Simulation summary

crystal	space group	system	theory	result
cesium cadmium zinc germanide Cs4CdZnGe2	C2/m, #12	-	r²SCAN	mean distance from the Ge site to its 2 nearest neighbours 2.500 Å
Pb3CdSSe3	P4mm	+1% biaxial strain in the (001) plane	vdW-DF2	volume 31 Å³ per atom
Si5S6	C2/m, #12	-	HSE	density of states within about 0.4 eV of the Fermi level 0.236 states/eV per atom
Fe2CoMn3Ni2	R3m	-	PET-OMat-S (machine-learned potential)	shear modulus (Hill average) 95.55 GPa; Young's modulus (Hill average) 201.1 GPa; elastic constant C11 238.7 GPa; elastic constant C12 19.40 GPa; elastic constant C13 -29.85 GPa; elastic constant C33 276.9 GPa
MgCoIrSn intermetallic	F-43m, #216	under biaxial strain of +1.5% in the (110) plane	HLE17	density of states within about 0.2 eV of the Fermi level 0.454 states/eV per atom; mean Fermi velocity 5.961 10⁵ m/s; spin polarisation near the Fermi level -9.35 %; largest spin moment on one atom 1.352 μB
scandium aluminum nitride Sc6AlN7	I4/mmm, #139	at p = 3 GPa	HSE	calculated band gap 1.0 eV
CrPt6Pb intermetallic	P4/mmm, #123	-	MACE-MPA-0 (machine-learned potential)	elastic constant C44 50.93 GPa; Poisson's ratio (Hill average) 0.383; longitudinal speed of sound in a polycrystal 3.854 km/s; transverse speed of sound in a polycrystal 1.681 km/s; elastic Debye temperature 222.7 K
CuInSb	I4mm	-	r²SCAN+D3(BJ)	lattice constant a 3.144 Å; lattice constant c 12.69 Å; density 7.944 g/cm³; mean distance to the nearest neighbour 2.824 Å